Simulation summary

- CrFe$_{2}$Ni$_{5}$ (I4/mmm): SCAN+rVV10 magnetic moment 1.40 μB per atom
- WIrCo2 (Cmcm), +0.8% biaxial strain in the (010) plane: r2SCAN magnetic moment 0.40 μB per atom
- ZrV2CrC4 (R3m), on the lattice of ZrNb2CrC4: r2SCAN (remark: doubtful) magnetic moment 0.27 μB per atom
- C$_{4}$H$_{12}$Cl$_{2}$CoN$_{20}$ (P4nc), at 8 GPa: r2SCAN magnetic moment 0.03 μB per atom
- Mn4NiIn5 (P4/mmm): LDA magnetic moment 1.28 μB per atom
- Mn3B4 (Immm), -2.4% biaxial strain in the (100) plane: r2SCAN magnetic moment 0.92 μB per atom
- KTiSe2 (C2/c), on the lattice of RbTiSe2: HSE06 magnetic moment 0.25 μB per atom
- MnFe14Si (Cmmm), +2.25% uniaxial strain along [100], other dimensions held: PBEsol magnetic moment 1.87 μB per atom
- V$_{2}$TiWS$_{8}$ (Pmm2): HISS magnetic moment 0.17 μB per atom
- Mn$_{3}$Ge (Pm-3m), +4.5% shear strain between [001] and [110]: PBEsol magnetic moment 1.25 μB per atom; vs expt.: unstrained Mn3Ge (D0_22, I4/mmm): saturation moment per atom 0.23 μB (298 K, composition Mn3.4Ge)
- FeIr2Co (Pmmn), +1% biaxial strain in the (001) plane: MS-B86bl magnetic moment 0.86 μB per atom
- 1T-Gd2CCl2 (P-3m1): HSE06+D3(BJ) magnetic moment 2.80 μB per atom
- IrCr$_{2}$SbO$_{8}$ (Cmmm): LDA magnetic moment 0.34 μB per atom
- Ir3Co (Imm2), spins 120° spiral: r2SCAN magnetic moment 0.00 μB per atom
- Cd$_{3}$MnS$_{3}$Se (Amm2): PBEsol magnetic moment 0.62 μB per atom
- UAu$_{2}$Sn (R-3m): HSE06 magnetic moment 0.00 μB per atom
- TaWMo2Co12 (P-6m2): r2SCAN magnetic moment 0.32 μB per atom
- NaSr$_{2}$Fe$_{2}$N$_{3}$ (Cc): PBEsol magnetic moment 0.00 μB per atom
- Pt$_{4}$CoAl$_{5}$ (P4/mmm), +3% shear strain between [001] and [100]: v2-sregTM magnetic moment 0.08 μB per atom
- Ta$_{2}$Cr$_{2}$AlC$_{3}$ (P6$_{3}$/mmc): PBEsol+SOC magnetic moment 0.16 μB per atom
- BaMnNiAs2 (I-4m2), spins up-up-down: PBEsol magnetic moment 0.19 μB per atom
- Fe2Co5Ni5 (C2/m): HSE06 magnetic moment 1.65 μB per atom
- AuCu3-type uranium trialuminide, +0.75% uniaxial strain along [001]: TM (remark: not the ground state) magnetic moment 0.60 μB per atom
- VRe$_{3}$Te$_{8}$ (R-3m), on the lattice of VMn3Te8: rev-vdW-DF2 magnetic moment 0.21 μB per atom